Computed values

clean (0001) surface of ruthenium, reaction [C2H3O2]* + TiCl4 → Cl* + [C2H3O2]TiCl3* at a full inhibitor layer of acetic acid (bound by AcOH → C2H3O2* + ½ H2; 7.6 per nm²), less one molecule per cell,, 1.57 nm² slab cell, gas phase at 10 Pa by transition-state theory on r2SCAN+rVV10 (remark: not checked against measurements; from a constrained structure, not a true saddle; with estimated vibrations) -> activation energy of the reaction from the adsorbed state, from the local Arrhenius slope at 250 °C 0.23 eV, log10 of the frequency factor for reaction of the adsorbed molecule in s⁻¹ at 250 °C 11.7, log10(k/s⁻¹) from the adsorbed state at 250 °C 9.5, log kb (base 10, backward reaction, s⁻¹) at 250 °C 0.3, log10 of the site-normalized forward reaction rate in s⁻¹ at 250 °C, treating the reaction as irreversible 3.0
amorphous Al2O3 with 7.2 OH per nm² after the reaction O-H* + Ru(EtCp)(dmpd) → O-Ru(EtCp)* + Hdmpd, reaction Ru(EtCp)* + H2 → RuH(EtCp)* + H* (with that H on an atom that held the fragment), 1.11 nm² slab cell, gas phase at 10 Pa by transition-state theory on ωB97M-V//r2SCAN+rVV10 (remark: not checked against measurements; a bond of the adsorbed molecule is much longer than in the gas; one patch of a glass that a learned potential made; the slab has a lower form) -> activation energy of the reaction from the adsorbed state, from the local Arrhenius slope at 250 °C 0.99 eV, log10(k/s⁻¹) from the adsorbed state at 250 °C 3.5, log10 of the site-normalized forward reaction rate in s⁻¹ at 250 °C, treating the reaction as irreversible -5.9